Computed values

HfO2 (space group No. 14), (-111) cleavage through a layer of interstitial H, baddeleyite structure, axes a < b < c, β = 100°, 4.57 H per nm² or 2 per primitive cell of the plane, neutral cell, cut between atomic planes 0.67 Å apart, with O outermost on both sides | PBEsol on rescaled r2SCAN geometries (remark: not checked against measurements) | change in the work of rigid separation from the pure host value, per hydrogen atom: -0.40 eV | ideal cleavage strength (rigid separation, estimated at the opening where the r2SCAN stress peaks): 24.6 GPa | relative change in cohesive strength vs. the pure crystal (estimated at the r2SCAN peak-stress separation): -10.3 %